First-principles data

formula; case; method; remark; core-level O 1s binding-energy shift (relative to its element's mean in the defect-free film) [eV]
amorphous In-Ga-Zn oxide (In:Ga:Zn = 3:1:2); "O atom (of a hydroxyl; neighbours Zn at 2.02 Å (which has 4 O), In at 2.13 Å (5 O), In at 2.38 Å (5 O); H at 0.970 Å; 0.97 Å from the defect) at interstitial H (charge +1; as a hydroxyl; nearest metals Zn at 2.5 Å, In at 2.5 Å, Zn at 2.7 Å, In at 2.8 Å and Ga at 3.5 Å)"; LAK ΔSCF on r2SCAN geometries; "a learned potential made the glass; includes a lasting rearrangement of the glass; without the cell's charged background, about 0.2 eV higher per unit of positive charge"; 2.21